According to HISS + transition-state theory with a kT/h prefactor, V_O near the interfaces of SiO2 on the two polar faces of 4H-SiC (0.4 Å into the amorphous SiO2 from interface 2, the C face, (000-1), of 4H-SiC against SiO2, total charge +1, reaction: among the atoms of Si-H-C, a step that breaks C-H and forms C-Si and O-H) (remark: one path at one site in one model; a more direct path may be much lower; not checked against measurements) has a log10 of the zero-point-corrected forward rate per second (at 125 °C) of -10.4 and a log10 of the zero-point-corrected forward rate per second (at 400 °C) of -0.7.